First-principles data

| Crystal | Case | Functional | Remark | Activation energy from the adsorbed state [eV] | Transition-state energy referenced to the reactants at infinite separation [eV] |
|---|---|---|---|---|---|
| a-HfO2 with an OH site density of 6.7 sites/nm² | reaction O-H* + Ru(PhEt)(Et-chd) → O-Ru(Et-chd)(PhEt·H)* (Ru(PhEt)(Et-chd) = (1-ethyl-1,4-cyclohexadiene)(ethylbenzene)ruthenium), 1.19 nm² surface unit cell | optB88-vdW//r2SCAN+rVV10 | r2SCAN+rVV10 missed its lab check on barriers; a lower path may exist; crowded by its periodic images; one patch of a glass that a learned potential made | 1.85 | 0.31 |